Crystal, System, Method, Remark, B–N distance for the scissile bond (attacked to departing atom) [Å], B···Br separation of the attacked centre and the guest molecule's Br [Å], Separation between the incoming molecule's Br and the transferred H [Å], Distance of the transferred hydrogen atom from the leaving nitrogen atom [Å]
amorphous SiBCN with 8 at.% H (Si28B24N54C8H10 model), "reaction B-N + HBr → B-Br + H-N of one molecule with one B-N bond, at one 1.47 Å bond picked for a low product, with the attacked B bonded to 3 N, and the leaving N to 3 B at angles of 96° and 118° to the bond, with the molecule beside it, before it reacts", r2SCAN+rVV10, the glass is a bond-switching model, 1.47, 3.98, 1.44, 3.89
amorphous sp²-bonded BN, "reaction B-N + HBr → B-Br + H-N of one molecule with one B-N bond, at one 1.48 Å bond picked as typical, with the attacked B bonded to 3 N, and the leaving N to 3 B at angles of 105° and 108° to the bond, with the molecule beside it, before it reacts", r2SCAN+rVV10, the glass is a bond-switching model, 1.48, 3.77, 1.45, 4.53